Computed values

| crystal | space group | system | method | remark | result |
|---|---|---|---|---|---|
| amorphous HfO₂ surface with OH at an areal density of 6.7 nm⁻² | - | Cl atom (bonded to Hf of the surface) of reacted GeCl4 (split into Cl3Ge (on O) and Cl (on Hf)), areal coverage of 0.84 per square nanometer | r2SCAN ΔSCF on r2SCAN+rVV10 geometries | its lab check passed, but had no case like this; one small patch, and a learned potential made the glass; other products may be lower | binding energy Eb of the chlorine 2p3/2 level with respect to the vacuum level of the surface without adsorbates (calibrated to one measured line) 202.76 eV |
| single Zr adatom on bare CoSi2(111), ending in a Si-Co-Si trilayer | - | - | r2SCAN+rVV10 | this method missed its lab check on barriers | lowest hopping diffusion barrier 1.655 eV |
| entrance-channel complex of the gas-phase abstraction reaction Sb(N(CH₃)₂)3 + H -> Sb(CH₃NCH₂)(N(CH₃)₂)2 + H₂ | - | multiplicity: doublet | ωB97X-D3(BJ) | - | S − S(separated reactants) at 298 K and 1 bar -95.0 J/(mol K); r(Sb–H) for the extra bond linking the two reactants 1.81 Å; Mayer bond order (MBO) of the additional Sb–H bond linking the reactants 0.76; net charge of the first reactant fragment from Hirshfeld population analysis 0.07 e; spin density summed over the first reactant's atoms 0.77 |
| gaseous Sb(NHMe)3 | - | name: tris(methylamido)antimony | r2SCAN-D4//ωB97X-D3(BJ) | not checked against measurements | VIE 7.50 eV; adiabatic ionization energy (AIE) 7.29 eV |
| antipolar Pbca-HfO₂ with 6.25% of the host cations replaced by potassium and 4.69% of the oxygen sites left vacant to compensate | - | fully relaxed, single Hf₃₀K₂O₆₁ SQS | r2SCAN+rVV10 | - | ECN of K 6.2; average bond distance of K to its bonded neighbors 2.582 Å; ECN of Hf 6.5; average bond distance of Hf to its bonded neighbors 2.121 Å; ECN of O 3.3; average bond distance of O to its bonded neighbors 2.122 Å |
| interstitial P atom beneath the Al₃Ti(110) surface with Al termination | - | 1.4 × 10¹⁴ P atoms/cm², most stable position down to a depth of 2.15 Å | r2SCAN+rVV10 on rescaled rev-vdW-DF2 geometries | the same calculation in rev-vdW-DF2 missed its lab check on pure metals; a host atom moved far off its site; metastable, as a structure with a displaced host atom lies over 1 eV lower | absorption energy of P relative to PH₃(g) − 3/2 H₂(g) (negative = exothermic) 0.87 eV; energy referenced to phosphorus adsorbed on the surface 1.79 eV |
| S substituted for the threefold N of a dangling bond backed by two Al and one Ga, near the interface of SiO₂ with the polar faces of Al₀.₂₅Ga₀.₇₅N | - | 1.0 Å from the SiO₂/N-face Al₀.₂₅Ga₀.₇₅N(0001̄) interface (interface 2), on the Al₀.₂₅Ga₀.₇₅N side | DFT-r2SCAN | one site in one model; not checked against measurements | passivation reaction energy (negative if exothermic) exchanging atoms with orthorhombic S8 and N2 molecules (Fermi level at mid-gap of Al0.25Ga0.75N) -0.79 eV |
| Si(100)-(2×1) with two Cl atoms per dimer, one at each end | - | Si atom (in Cl2Si; bonded to 2 Cl, and to Cl and Si of the surface) of reacted SiCl2 (turned into Cl3Si (with Cl from the slab, on Si)), areal coverage of 0.85 per square nanometer | r2SCAN+rVV10 | other products may be lower | length of the Si–Cl bond 2.03 Å; bond length between adsorbate Si and surface Cl 2.05 Å; length of the Si–Si bond to the surface 2.35 Å; Δz above the uppermost heavy atom of the adsorbate-free surface 0.3 Å |
| tetragonal GaAlSb₂ | P4̄m2 | oxygen atom occupying an antimony lattice site (O_Sb), ordered phase of the alloy, optimal growth conditions for incorporation, chemical potentials of -5.57 eV (O) and -0.41 eV (Sb) relative to their elemental references | r2SCAN+rVV10 with HSE06 band edges | an unsure finite-size correction; not checked against measurements | defect formation energy at the valence band maximum (q = -3) 6.76 eV |
| the reaction Hacac* → acac* + H* on Al/Cu-terminated η2-CuAl(001) (axes b < c < a) | - | Hacac: acetylacetone (enol), acac: acetylacetonate | RPBE//rev-vdW-DF2 | the surface itself rearranges | activation energy from the adsorbed reactant 0.95 eV; transition-state energy relative to the gas-phase reactant -0.09 eV |
| zinc-blende boron nitride | - | oxygen–carbon defect pair (O_N–C_B), Q = -1, S = 1/2, point group ~Cs | r2SCAN on HSE06 geometries | - | total boron spin population 0.10 electrons; total carbon spin population 0.67 electrons; total nitrogen spin population 0.17 electrons; total oxygen spin population 0.06 electrons |
| rutile SnO2 | P42/mnm | Ru on Sn's site, net spin 3 μB at charge +1 and 2 μB at charge 0 | HISS | such values missed their lab check | E_rel (q = +1, from the q = 0 geometry) 0.76 eV; Huang–Rhys factor in charge state +1, starting from the geometry of charge state 0 14; effective phonon energy ħΩ in charge state +1, along the +1/0 configuration coordinate 44 meV; E_rel (q = 0, from the q = +1 geometry) 0.78 eV; Huang–Rhys factor in charge state 0, starting from the geometry of charge state +1 15; effective phonon energy ħΩ in charge state 0, along the +1/0 configuration coordinate 44 meV |